crystal & case & functional & shortest Ti–F bond length [Å] & longest Ti–F bond length [Å] & minimum adsorbate–substrate bond length d(Ti–O) [Å] & longest Ti–O bond length to the surface [Å] & height above the topmost non-hydrogen atom of the adsorbate-free surface [Å] \\
\hline
hydroxylated α-cristobalite SiO$_2$(101) (single silanols, 4.9 OH/nm²) & Ti atom (bonded to 4 F, and to 2 O of the surface) of intact adsorbed TiF4, coverage 0.61 per nm² & r²SCAN+rVV10 & 1.75 & 1.83 & 2.30 & 2.33 & 1.4 \\